First-principles data

The reaction O-SiPh(OMe)2* + H2O → O-SiPh(OH)(OMe)* + MeOH (co-reactant's ligand exchange; following O-H* + SiPh(OMe)3 → O-SiPh(OMe)2* + MeOH; the grafted Si is bonded to one O of the surface) on low-cristobalite SiO<sub>2</sub>(101) with 4.9 single silanol groups per square nanometre (1.63 nm² slab cell) was studied in transition-state theory on ωB97M-V//r2SCAN+rVV10 (remark: r2SCAN+rVV10 missed its lab check on barriers; a higher saddle may lie on the way), where its common logarithm of the rate constant in s⁻¹ for the adsorbed reactant to cross the barrier at 300 °C equals -0.1 and its common logarithm of the rate constant in s⁻¹ for the adsorbed reactant to cross the barrier at 400 °C equals 1.5.